{"compound": "coherent rutile TiO2/ZrO2 multilayer with periodic (110) stacking", "system": "2/2 cation-plane stacking, stress-free, P-1 symmetry, parent rutile axes (a ≤ b)", "method": "r²SCAN+rVV10", "remark": "this method missed its lab check; undoped rutile TiO2 comes out much too soft", "soft-mode frequency (E ∥ a) [1/cm]": 180, "soft-mode frequency along the b axis [1/cm]": 180, "soft-mode frequency along the c axis [1/cm]": 82, "ratio of the soft-mode dielectric strength to the ionic permittivity along a": 0.46, "relative weight of the soft mode in the phonon part of the permittivity (E ∥ b)": 0.48, "proportion of the ionic dielectric response along c arising from the soft phonon": 0.28}
{"compound": "antipolar orthorhombic (Pbca) ZrO2 doped with 3.12 cat.% Be, charge-compensated by oxygen vacancies on 1.56% of the O sites", "system": "0 GPa, Zr31BeO63 quasirandom supercell, single configuration", "method": "r²SCAN+rVV10", "cell volume normalised by the number of cation sites [Å^3]": 33.67}